DFT results

r2SCAN meta-GGA gives NaCl-type CdSe an E − EWZ of 106.7 meV/atom.
r2SCAN meta-GGA predicts that CaPd2Si2 in I4/mmm has an electronic DOS in a window of about ±0.2 eV centered on the Fermi energy of 0.491 states/eV per atom.